formula, system, method, remark, result
transition state for the gas-phase protolysis reaction BBr(OH)₂ + H₂O → B(OH)₃ + HBr, S = 0 pathway, ωB97X-D3(BJ), -, B-Br distance (breaking bond) 2.55 Å; B-Br Mayer bond order (breaking bond) 0.49; H-O distance (breaking bond) 1.05 Å; H-O Mayer bond order (breaking bond) 0.70; B-O distance (forming bond) 1.54 Å; B-O Mayer bond order (forming bond) 0.85
N on O's site near the interface of amorphous Al2O3 on amorphous InGaZn4O7, "0.3 Å into the amorphous Al2O3 from interface 1, at a site bonded to 1 Al + 1 Ga + 2 Zn", DFT-HSE06, one site in one model; a metastable level; includes a wider rearrangement of the stack; this method missed its lab check, transition level above valence band of amorphous InGaZn4O7 (0/-1) 1.22 eV; transition level below conduction band of amorphous InGaZn4O7 (0/-1) 1.25 eV; transition level above valence band of amorphous Al2O3 (0/-1) 1.09 eV; transition level below conduction band of amorphous Al2O3 (0/-1) 4.34 eV